Computed values

When the LaMgSi2 (110) surface [I41/amd] (6.0 Å film) is calculated with PBEsol, the average DOS within approximately ±0.2 eV of the Fermi level is 0.519 states/eV per atom.

When a neutral gallium-on-indium antisite in GaIn2BSb4 [Pmm2] (32-atom cell, from the pure elements) is calculated with r²SCAN+SOC (remark: doubtful: it includes the strain energy of another functional's geometry), the defect formation energy is -0.12 eV.

We ran r²SCAN+D3(BJ) on a neutral interstitial nitrogen atom in Nb3Ta2TiC3 [R3] (36-atom cell, from the pure elements) and found that its defect formation energy is -2.72 eV.

We ran PBEsol on Mo2As2P [Imm2] and found that its volume is 16.7 Å³ per atom.